crystal  system  theory  remark  thermochemical threshold energy at 0 K [eV]
electron-attachment-induced cleavage of vapor-phase LaCl2(NCO) into neutral LaCl(NCO) and the atomic chlorine anion  -  PBE0-D3(BJ)//ωB97X-D3(BJ)  not checked against measurements  1.73
the gas-phase ion-pair formation e⁻ + Et2O → CH3CH2OCH2CH2⁺ (rearranged) + H⁻ + e⁻  parent molecule: diethyl ether  ωB97M-V//ωB97X-D3(BJ)  not checked against measurements  9.29
gas-phase DEA reaction ZnF2 + e⁻ → ZnF⁻ + F  -  CCSD(T)//ωB97X-D3(BJ)  not checked against measurements  3.30
the gas-phase dissociative electron attachment e⁻ + TeH(NEtMe) → TeH⁻ + NEtMe  -  CCSD(T)//ωB97X-D3(BJ)  not checked against measurements  -0.31
gas-phase dissociative ionization e⁻ + B(CH2SiMe3)Cl2 → B(CH2SiMe3)Cl⁺ + Cl + 2 e⁻  -  PBE0-D3(BJ)//ωB97X-D3(BJ)  not checked against measurements  11.25
gas-phase dissociative ionization e⁻ + TeMeBr → TeBr⁺ + CH3 + 2 e⁻  -  ωB97M-V//ωB97X-D3(BJ)  not checked against measurements  10.90
the gas-phase ion-pair formation e⁻ + Mo(CO)3(PH3) → Mo(CO)3⁻ + PH3⁺ + e⁻  -  ωB97M-V//ωB97X-D3(BJ)  not checked against measurements  9.98
gas-phase dissociative electron attachment e⁻ + NiF(acac) → Ni(acac)⁻ + F  acac: acetylacetonato  B2GP-PLYP-D3(BJ)//ωB97X-D3(BJ)  not checked against measurements  3.92